{"compound": "In3SbTe2", "space_group": "C2/m", "method": "r2SCAN", "density of states within about 0.4 eV of the Fermi energy [states/eV per atom]": 0.277}
{"compound": "Zr3SSe5", "space_group": "P3m1", "system": "Y substituting for Zr (site 1 of 3), 1 in 12", "method": "r²SCAN+D3(BJ)", "cell length a [angstrom]": 3.793, "c [angstrom]": 18.06, "average bond length at the dopant site (6 nearest neighbors) [angstrom]": 2.745, "change in cell volume per atom [%]": -0.215}